First-principles data

With r2SCAN+rVV10 shifted to the HSE06 gap, we obtain for rhombohedral Sr2AgN (space group R-3m, rhombohedral) a refractive index at long wavelengths of 3.71, an electronic permittivity of 13.8, a refractive index at 589 nm of 3.17, a birefringence at long wavelengths of 0.775, a birefringence at 589 nm of 2.615 and an onset of direct absorption at 1 per μm of 0.94 eV.